Simulation summary

Within r2SCAN+rVV10, hexafluorobutadiene adsorbed on Si(100)-(2×1), with one H on each dimer atom (intact molecule, surface coverage 0.85 nm^-2) (remark: at best metastable, as a reacted form is lower in r2SCAN+rVV10) is found to have a total Bader charge summed over the adsorbate atoms, net of nuclear charge of -0.04 e and a VL shift upon adsorption of -0.18 eV.

Mo((CH3)3CN)2(N(CH3)2)2 adsorbed on Mo(110) precovered with 24.0 B per nm² (A = 1.75 nm²) was studied in rev-vdW-DF2 (remark: the search may have missed a lower arrangement of the layer), where its q<sub>Bader</sub>(ads) equals -0.17 e, its work function change upon adsorption, ΔΦ equals -1.64 eV and its largest harmonic frequency of the adsorbed species equals 3071 1/cm.

Within rev-vdW-DF2, CH<sub>2</sub>C(CH<sub>2</sub>)NH<sub>2</sub> adsorbed on the Si-terminated CoSi<sub>2</sub>(111) surface is found to have a q<sub>Bader</sub>(ads) of -0.55 e, a ΔWF on adsorption, 1.12 nm² per adsorbate of -1.16 eV and a largest harmonic frequency of the adsorbed species of 3520 1/cm.

Within rev-vdW-DF2, CH adsorbed on Ir(111) precovered with 16.5 Si per nm² (1.03 nm² cell) (remark: the surface itself rearranges; the layer rearranges into a lower form than its reference; the layer has a lower arrangement that the search missed; the layer is metastable) is found to have a q<sub>Bader</sub>(ads) of -1.96 e, a work function change upon adsorption, ΔΦ of -0.17 eV and a largest harmonic frequency of the adsorbed species of 2993 1/cm.

Ti(NMe2)4 adsorbed on bare NiSi(010), in the setting Pnma, whose b is the shortest axis (intact molecule, surface coverage 0.44 nm^-2) was studied in r2SCAN+rVV10 (remark: the thin slab distorts; the surface is metastable, as it has a lower form), where its total Bader charge summed over the adsorbate atoms, net of nuclear charge equals -0.69 e, its adsorption-induced work function change equals -1.16 eV and its absolute Hirshfeld spin moment of the adsorbate equals 0.72 Bohr magnetons.

Al(N(CH3)2)F adsorbed on Al-terminated γ-TiAl(110) was studied in rev-vdW-DF2, where its q<sub>Bader</sub>(ads) equals -0.60 e, its ΔWF on adsorption, 1.37 nm² per adsorbate equals -0.08 eV and its largest harmonic frequency of the adsorbed species equals 2986 1/cm.

MoBr(ads) on Si-terminated t-MoSi<sub>2</sub>(112) (O precoverage = 12.1 nm⁻²) (A = 1.24 nm²) was studied in rev-vdW-DF2 (remark: the surface itself rearranges; the layer rearranges into a higher form than its reference, and a lower one may exist; the layer has a lower arrangement that the search missed; may include a further rebuilding of the surface), where its q<sub>Bader</sub>(ads) equals 0.57 e, its work function change upon adsorption, ΔΦ equals 0.23 eV and its largest harmonic frequency of the adsorbed species equals 285 1/cm.

Within rev-vdW-DF2, Al(CH<sub>3</sub>)<sub>2</sub>_ads on ruthenium (10-15) (remark: some starts fell apart, so it may be short-lived) is found to have a q<sub>Bader</sub>(ads) of 0.80 e, a ΔWF on adsorption, 1.35 nm² per adsorbate of -0.45 eV and a largest harmonic frequency of the adsorbed species of 2992 1/cm.

Si<sub>2</sub>Cl<sub>6</sub> adsorbed on a β-Si<sub>3</sub>N<sub>4</sub>(0001) surface terminated with 6.0 OH nm⁻² and 6.0 NH nm⁻² (intact molecule, surface coverage 0.67 nm^-2) was studied in r2SCAN+rVV10 (remark: partly dissociated, with a bond stretched by over 18%; the surface is metastable, as it has a lower form; a bond of the surface opens), where its total Bader charge summed over the adsorbate atoms, net of nuclear charge equals 0.06 e and its VL shift upon adsorption equals 0.33 eV.

RuO<sub>4</sub> on dehydrated amorphous SiO<sub>2</sub> with strained, exposed Si and 1.4 free OH/nm² (intact molecule, surface coverage 0.69 nm^-2) was studied in r2SCAN+rVV10 (remark: one small patch, and a learned potential made the glass; the surface is metastable, as it has a lower form), where its total Bader charge summed over the adsorbate atoms, net of nuclear charge equals -0.17 e and its VL shift upon adsorption equals -0.37 eV.

C2H5 adsorbed on N/Ti-terminated TiN(100) was studied in rev-vdW-DF2, where its q<sub>Bader</sub>(ads) equals -0.53 e, its ΔWF on adsorption, 1.07 nm² per adsorbate equals 0.39 eV and its largest harmonic frequency of the adsorbed species equals 2958 1/cm.

Within rev-vdW-DF2, SiF2CH3 adsorbed on Si-terminated C54-TiSi2(111) is found to have a q<sub>Bader</sub>(ads) of -0.32 e, a ΔWF on adsorption, 1.36 nm² per adsorbate of 0.27 eV and a largest harmonic frequency of the adsorbed species of 3024 1/cm.

aniline adsorbed on hydroxylated α-Al2O3(0001), with 15.3 bridging OH per nm² (intact molecule, surface coverage 0.73 nm^-2) was studied in r2SCAN+rVV10, where its total Bader charge summed over the adsorbate atoms, net of nuclear charge equals 0.05 e and its VL shift upon adsorption equals -0.13 eV.

Within rev-vdW-DF2, CH<sub>3</sub>C(N)NC(CH<sub>2</sub>)CH<sub>2</sub>_ads on copper (111) is found to have a q<sub>Bader</sub>(ads) of -0.95 e, a ΔWF on adsorption, 0.9 nm² per adsorbate of -0.47 eV and a largest harmonic frequency of the adsorbed species of 3078 1/cm.

Ni(tmeda)(C2H4)Cl adsorbed on Al/Ni-terminated NiAl(110) (tmeda: tetramethylethylenediamine) was studied in rev-vdW-DF2 (remark: a bond is so stretched that an adsorbate may be little more than its pieces; some starts fell apart, so it may be short-lived), where its q<sub>Bader</sub>(ads) equals -0.97 e, its ΔWF on adsorption, 1.64 nm² per adsorbate equals -1.13 eV and its largest harmonic frequency of the adsorbed species equals 3109 1/cm.

CHF3 adsorbed on bare RuAl(110) (coverage 1.00 per nm², intact) was studied in r2SCAN+rVV10, where its total Bader charge summed over the adsorbate atoms, net of nuclear charge equals -0.05 e and its adsorption-induced work function change equals 0.08 eV.